- NF3 (space group P213): BSE on r2SCAN linear dichroism of the F K edge 0.00 Mb, depth of the F K edge's first peak under the conduction band by the Bethe-Salpeter equation 8.5 eV
- NOF3 (space group P-3m1): BSE on r2SCAN linear dichroism of the F K edge 3.35 Mb, depth of the F K edge's first peak under the conduction band by the Bethe-Salpeter equation 7.1 eV
- Ni2In-type SrF2 (space group P6_3/mmc): BSE on r2SCAN linear dichroism of the F K edge 2.68 Mb, depth of the F K edge's first peak under the conduction band by the Bethe-Salpeter equation 0.9 eV
- NbSbF10 (space group P-1): BSE on r2SCAN linear dichroism of the F K edge 3.50 Mb, depth of the F K edge's first peak under the conduction band by the Bethe-Salpeter equation 4.9 eV
- BaGeF6 (space group R-3m): BSE on r2SCAN linear dichroism of the F K edge 0.57 Mb, depth of the F K edge's first peak under the conduction band by the Bethe-Salpeter equation 3.5 eV